Computed values

PBE run on cubic perovskite CsPbF3, -1% biaxial strain in the (001) plane (remark: doubtful; without LO-TO splitting) finished: highest phonon wavenumber at q = 0 (without LO–TO splitting) = 156 cm-1
PBEsol run on KNaH2O2 (Pm) (remark: doubtful) finished: harmonic mean of the directional hole effective masses = 1.596 mₑ
PET-OMAD-S+D3(BJ) (machine-learned potential) run on ordered MoS0.5Se1.5 (Imm2) finished: V/N = 18.1 Å³/atom
GFN1-xTB (tight binding) run on Co3Ni2Si10 (R-3m), -1.5% biaxial strain in the (11-20) plane finished: V/N = 13.9 Å³/atom